First-principles data

HgSiO3 (space group C2/m) / MACE-MPA-0+D3(BJ) (machine-learned potential) / formation energy per atom: -1.81 eV per atom
rhombohedral La4HfTi3O14 (space group R-3m), -3.6% biaxial strain parallel to (0001) / PBEsol / theoretical E_g (direct): 2.975 eV
tetragonal Mn3Co6Ga2Si (space group I4/mmm) / PW91 / electronic density of states near the Fermi level (within about 0.4 eV): 0.458 states/eV per atom / spin polarization near the Fermi level: 74.17 % / largest on-site spin moment: 2.720 Bohr magnetons
trigonal Sn5SiC6 (space group P31m) / AM05 / theoretical E_g: 1.46 eV
MgZnO2 (space group R3m), at 6 GPa / PBEsol / electron band mass: 0.25 m₀
stannite Cu2HgSiTe4, -0.75% [110] uniaxial strain / PBE / theoretical E_g: 0.00 eV
spinel Y2CdS4, ε_biax = +1% in the (001) plane, all other strains zero / r²SCAN / average nearest-neighbour interatomic distance: 2.637 Å / shortest Cd nearest-neighbour distance: 2.593 Å / longest Cd bond length in the first coordination shell: 2.593 Å
monoclinic MoCrSi2 (space group P21), -1.6% biaxial strain parallel to (001) / MACE-MPA-0 (machine-learned potential) / volume: 13.6 Å³/atom
orthorhombic Ga3AlSb4 (space group Pmm2), +1.5% [010] uniaxial strain / mBJ / harmonic mean of the directional hole effective masses: 0.150 m₀
monoclinic MnCl2 (space group C2/m) / LDA+U / theoretical E_g: 4.02 eV
tetragonal PbMgSSe (space group P4/mmm) / PET-OMat-S (machine-learned potential) (remark: without LO-TO splitting) / highest phonon wavenumber at q = 0 (without LO–TO splitting): 178 cm-1
trigonal VPt3Se8 (space group P-3m1), +1% [1-100] uniaxial strain / PBE+D3(BJ) / a-axis lattice constant: 7.468 Å / c-axis length: 5.008 Å / density: 8.763 g/cm³ / average nearest-neighbour interatomic distance: 2.519 Å / shortest Pt nearest-neighbour distance: 2.506 Å / longest Pt bond length in the first coordination shell: 2.538 Å
BaHfN2 (space group R3m), -2.4% biaxial strain in the (0001) plane / PBEsol / strain along the (0001) plane normal: 1.237 %
trigonal Sn3GeSi2 (space group P3m1) / SevenNet-l3i5 (machine-learned potential) / incompressibility: 48 GPa
trigonal InGaSe2 (space group P3m1), -0.75% biaxial strain parallel to (0001) / HSE06@PBE / theoretical E_g (direct): 1.349 eV
MoAs (space group I41md), +1% biaxial strain in the (001) plane / r2SCAN+rVV10 / electronic density of states near the Fermi level (within about 0.2 eV): 0.628 states/eV per atom / average Fermi velocity: 3.833 10⁵ m/s